Calculated properties

Task: estimate the LAK result for orthorhombic Cu2ZnSiTe4 in Ama2, No. 40 (remark: doubtful: it includes the strain energy of another functional's geometry).
Answer: energy relative to the I-42m ordering 3.319 meV/atom

Task: estimate the PET-MAD-S 1.6 (machine-learned potential) result for rhombohedral CuGeNS in R3m, No. 160 (remark: without LO-TO splitting).
Answer: highest Γ-point phonon frequency 1077 cm-1